First-principles data

compound  space group  functional  result
YGaAl  P-6m2  r2SCAN meta-GGA  G-modulus 56 GPa; E-modulus 135 GPa
nitrogen trifluoride (NF₃)  I-43m, cubic  the Bethe-Salpeter equation for an X-ray absorption spectrum (on r2SCAN's bands)  BSE-calculated cross-section σ at the first peak of the fluorine K-edge NEXAFS spectrum 4.77 Mb